{"formula": "Al₂SSe₂(100) slab", "sg": "Imm2", "case": "11.4 Å thin film", "xc": "HISS", "remark": "doubtful: it includes the strain energy of another functional's geometry", "surface energy [J/m2]": 0.5}
{"formula": "Ni₆Zn₂C(111) slab", "sg": "Fm3̄m", "case": "4.2 Å thin film", "xc": "r²SCAN", "surface energy [J/m2]": 2.1}
{"formula": "PdAuAl₄(101) slab", "sg": "P4/mmm", "case": "3.4 Å thin film", "xc": "LDA", "remark": "doubtful: it includes the strain energy of another functional's geometry", "surface energy [J/m2]": 1.1}
{"formula": "TiCuAl2", "sg": "R-3m", "case": "(11-20) surface, 4.2 Å film", "xc": "HSE06", "remark": "doubtful: it includes the strain energy of another functional's geometry", "surface energy [J/m2]": 1.4}